## ZrTi$_3$O$_8$ (P$\bar{4}$m2), at 4 GPa
GFN1-xTB (tight binding) results
calculated bandgap energy: 1.58 eV

## RbCr$_{11}$O$_{17}$ (R3m)
r2SCAN results
net magnetization: 1.14 μB/atom

## perovskite barium zirconium sulfide (Pnma)
PET-OMAD-S (machine-learned potential) results
formation energy: -1.89 eV/atom

## Ca$_2$OS (P$\bar{4}$m2)
rev-vdW-DF2 results
remark: without LO-TO splitting
ω$_{max}$(Γ): 340 cm-1

## Nb3VCN3 (Pmm2)
PET-OMAD-S (machine-learned potential) results
remark: without LO-TO splitting
ω$_{max}$(Γ): 637 cm-1

## IrCoGeSi (P2$_1$), +2% uniaxial strain along [001], other dimensions held
PBEsol results
strain energy: 3.104 meV per atom
uniaxial tensile stress (negative in compression): 3.804 GPa

## Fe$_3$CoPt$_3$Ni$_5$ (Pmmm), +0.75% shear strain between [001] and [100]
PBE results
net magnetization: 1.27 μB/atom

## PtZrTiS$_6$, isolated sheet
PBEsol results
calculated direct band gap: 1.168 eV

## orthorhombic germanium monosulfide (Pnma)
rVV10 results
calculated bandgap energy: 1.32 eV
experiment: band gap 1.6 eV

## Ni$_3$Sn$_2$Sb$_2$ (Cm)
PBEsol results
average DOS within approximately ±0.2 eV of the Fermi level: 0.411 states/eV per atom

## KCdCO3F (P-6m2)
PW91 results
remark: doubtful: it includes the strain energy of another functional's geometry
formation energy: -1.77 eV/atom

## Ti$_2$TaW$_3$Al$_{10}$ (P4mm)
LDA results
theoretical density: 7.628 g/cc
mean nearest-neighbor separation: 2.703 Å
a: 3.822 Å
length of lattice vector c: 16.36 Å
average Ta-site bond length (12 nearest neighbors): 2.799 Å

## Ga$_8$As$_7$P (P3m1), -2.4% biaxial strain in the (0001) plane
HSE06@PBE results
calculated bandgap energy: 1.48 eV

## TiMo2Co2Si3 (Cmcm), at 2 GPa
r²SCAN+rVV10 results
average DOS within approximately ±0.4 eV of the Fermi level: 0.415 states/eV per atom

## LaPt5 (P6/mmm), -1.6% uniaxial strain along [1-100]
optB88-vdW results
calculated bandgap energy: 0.00 eV
experiment: unstrained LaPt5 (CaCu5 type, P6/mmm): band gap 0 eV (a metal, no gap)

## Si$_3$Ge$_5$ (P$\bar{4}$3m)
LDA results
mean atomic volume: 20.9 Å3/atom